Calculated properties

SbAs3 (space group R-3m) by PBE => volume 25.4 Å³ per atom